First-principles data

rev-vdW-DF2 gives H2O2 adsorbed on the Ni (111) facet a ΔZPVE on adsorption of 0.01 eV, a total net Bader charge summed over the adsorbate atoms of -0.06 e, a ΔΦ upon adsorption (1 adsorbate per 0.85 nm²) of 0.00 eV and a highest adsorbate normal-mode frequency (harmonic approximation) of 3493 cm-1. r2SCAN ΔSCF on r2SCAN+rVV10 geometries predicts that an O atom (bonded to C, and to Si of the surface) of intact adsorbed HCOOH on dried amorphous SiO2, with strained, exposed Si and 1.4 free OH per nm² (coverage 0.69 per nm²) (remark: not checked against measurements; one small patch, and a learned potential made the glass; the surface is metastable, as it has a lower form; at best metastable, as a reacted form is lower) has an initial-state component of the O 1s binding energy shift with respect to O bound to C in gaseous HCOOH of 3.38 eV. LC-ωPBE predicts that a Ga dangling bond (backed by three N) near the interface of SiO2 on GaN(1-100) (0.7 Å into the GaN from interface 1, total charge 0, reaction: Ga• + H2 → Ga-H + H) (remark: one path at one site in one model; the end was held apart, and is no minimum; a doubtful saddle; no saddle lies above both ends; not checked against measurements) has an activation energy of the reverse reaction of 0.00 eV. HSE06 predicts that intermetallic LaPtAl in Pnma, No. 62 (r2SCAN structure, axes b < a < c) has a specific Sharvin conductance, (111) plane of 0.244 ×10¹⁵ S/m². rev-vdW-DF2 gives an ordered monolayer of the phosphonic acid C18H39O3P (R-PO(OH)2 → RPO3* + H2, R = octadecyl) on bare Mo(110) (3.58 molecules per nm², 1 per cell) (remark: this kind of calculation missed its lab check; such tilts were far too large) a tail tilt angle θ from the surface normal of 51 deg. PBE0-D3(BJ) predicts that the gas-phase reaction GeH2(SMe2) → GeH2 + Me2S has a Ge-S bond length to the leaving ligand in the reactant of 2.431 Å, a Wiberg-Mayer bond order to the leaving group (total) of 0.66, a k_rel (relaxed force constant) of the bond undergoing dissociation of 81 N/m, a net charge on the dissociating ligand in the undissociated reactant from Bader analysis of 0.14 e and a vertical bond dissociation energy, electronic energy only of 119 kJ/mol. PBEsol predicts that tetragonal (P42/nmc) ZrO2 with Sr on 6.25% of the cation sites and Mo on 6.25% of the cation sites (stress-free, one quasi-random Zr28Sr2Mo2O64 cell) (remark: not checked against measurements) has an orientationally averaged ε∞ of 5.59. r2SCAN+rVV10 gives aluminum (111) surface, bare before adsorption, with 3.6 × 10¹⁴ N atoms/cm² adsorbed (0.83 nm² cell) (remark: a rebuilt layer, which a real surface needn't reach) a mean Bader charge per added nitrogen atom bonded to 3 Al of -2.41 e and an average N–Al distance for added N with 3 bonded Al neighbours of 1.812 Å.